crystal  symmetry  case  functional  remark  net moment [μB/atom]
Mn4Co2PbSi  P-4m2  -  r2SCAN meta-GGA  -  1.8
Mn4Fe2GeSi  P-4m2  -2.4% biaxial strain in the (001) plane  GGA-PBEsol  doubtful  0.5
Li3Dy  No. 225  lattice parameters set to Mg3Dy values  DFT-LDA  -  1.2
Hg2Mn2SeTe3  No. 156  lattice parameters set to Hg2Zn2SeTe3 values  HSE06 hybrid DFT  -  1.2
CaMn2Sb2  No. 164  (0001) in-plane biaxial strain of +3%  LDA (VWN)  not the ground state  1.2
Sc2Fe3Ir  R-3m  spins parallel  DFT-LDA  -  0.7
Cu2RhCo4Ni  No. 123  -  GGA-PBEsol  -  1.0
Cr2Ga2Se5  No. 164  -  r2SCAN+rVV10  -  0.9